Within r2SCAN+U, orthorhombic barium iron tungsten oxide Ba₂FeWO₆ in No. 71 is found to have an electron effective mass mn* (density of states) of 1.8 m_0, an effective conduction band density of states (300 K) of 5.8e+19 per cm³, a splitting between the lowest CB and the next like-spin CB of 0.44 eV, a valence-band hole effective mass of 4.4 m_0, a density-of-states mass md* for holes of 6.3 m_0 and a VB effective density of states at room temperature of 4e+20 per cm³.
monoclinic chromium titanium selenide CrTi₂Se₆ in No. 12 was studied in r2SCAN+rVV10, where its stiffness coefficient c11 equals 42.7 GPa, its stiffness coefficient c12 equals 22.5 GPa, its stiffness coefficient c13 equals 37.7 GPa, its stiffness coefficient c22 equals 110 GPa, its stiffness coefficient c23 equals 21.8 GPa and its stiffness coefficient c33 equals 60.0 GPa.
Within r2SCAN+rVV10 shifted to the HSE06 gap, rhombohedral hafnium niobium chloride HfNb₆Cl₁₈ in No. 148 is found to have a refractive index n (λ → ∞) of 2.55, a high-frequency dielectric constant ε∞ of 6.50, an index of refraction at 589 nm of 2.04, an optical anisotropy Δn in the long-wavelength limit of 0.004, a birefringence Δn at 589 nm of 0.029 and a direct absorption onset at α = 1 μm⁻¹ of 1.55 eV.
Within r2SCAN meta-GGA, orthorhombic Er₂Ni₂Al intermetallic in No. 71 is found to have a formation energy per atom of -0.58 eV atom⁻¹.